Task: estimate the r2SCAN result for the BaNCOI(001) surface in Pnma (thickness t = 5.9 Å).
Answer: electron affinity (EA) 1.81 eV

Q: What does r²SCAN+rVV10 give for the (010) surface of Cd3ZnSe3Te in Cm (8.6 Å film) (remark: doubtful: it includes the strain energy of another functional's geometry)?
A: The specific surface energy is 0.38 J/m².

Q: What does HISS give for the Au5Ag2In3(001) surface in C2/c (thickness t = 10.3 Å) (remark: doubtful: it includes the strain energy of another functional's geometry)?
A: The specific surface energy is 0.83 J/m².

Q: What does r²SCAN+D3(BJ) give for CaPd2PAs in I4mm?
A: The cell volume per atom is 17.4 Å^3/atom.

Task: estimate the PBEsol result for TaIr2Cu in I4/mmm.
Answer: density of states within about 0.2 eV of the Fermi energy 0.544 states/eV per atom, Fermi velocity averaged over the Fermi surface 5.298 10⁵ m/s, Hill-averaged shear modulus GH 116.2 GPa, aggregate Young's modulus Y (VRH) 307.7 GPa, elastic tensor component C11 391.4 GPa and elastic tensor component C12 208.0 GPa

Q: What does HSE06 give for F substituting for O in LiFeC2O6 in R-3 (1 in 24) (remark: not the ground state)?
A: The computed largest Eg near the Fermi energy is 1.683 eV, the computed occupied-unoccupied gap is 0.414 eV, the net magnetic moment of the simulation cell (spin only) is 19 Bohr magnetons and the maximum site-projected spin moment is 4.230 Bohr magnetons.

Task: estimate the PBEsol+D3 result for Ca3Lu4O9 in R3 (remark: doubtful: it includes the strain energy of another functional's geometry).
Answer: formation enthalpy -3.55 eV atom⁻¹

Q: What does SevenNet-0 (machine-learned potential) give for the (110) surface of ErAu2In in Fm-3m (4.9 Å film)?
A: The specific surface energy is 0.71 J/m².

Q: What does PBEsol give for Ti3RePd10Cu2 in Pmmm?
A: The theoretical density is 11.10 g/cm3, the mean nearest-neighbor separation is 2.702 Å, the lattice parameter a is 5.475 Å, the unit cell dimension b is 5.503 Å, the length of lattice vector c is 7.553 Å and the average nearest-neighbor distance around Ti (CN = 12) is 2.718 Å.

Q: What does PBEsol give for Ag2VPO6 in C2/m (remark: doubtful)?
A: The average electron effective mass is 3.27 mₑ.

Q: What does PET-OMAD-S (machine-learned potential) give for the (110) surface of Y2SbTe in P4/mmm (12.2 Å film)?
A: The specific surface energy is 0.51 J/m².

Q: What does r2SCAN give for the point defect Zn_{Cu} (site 1 of 2) in Sc4CoCu3 in P4/mmm (1 out of 12)?
A: The lattice parameter a is 3.215 Å, the length of lattice vector c is 12.95 Å, the mean dopant-site bond length (CN = 8) is 2.822 Å and the volume change per atom is 0.592 %.

Task: estimate the rVV10 result for CoSeBr in Pmmn.
Answer: formation enthalpy -0.44 eV atom⁻¹

Task: estimate the PBEsol result for vanadium on the titanium site in Heusler TiCu2Al (x_V = 25%) (remark: doubtful).
Answer: net magnetic moment of the simulation cell (spin only) 1.99 Bohr magnetons

Task: estimate the PBEsol result for the (100) surface of ZrTiO4 in P-421m (9.4 Å film).
Answer: IP 7.45 eV

Task: estimate the PBEsol result for Nb4AsP3 in Pm.
Answer: computed occupied-unoccupied gap 0.000 eV